Computed values

| crystal | symmetry | functional | remark | energy relative to the P6̄m2 phase [meV per atom] |
|---|---|---|---|---|
| Mg-Zn compound Mg₂Zn | R32, rhombohedral | MACE-MPA-0 (machine-learned potential) | - | 1.88 |
| TiTa | Pm-3m | r²SCAN | doubtful: it includes the strain energy of another functional's geometry | -22.27 |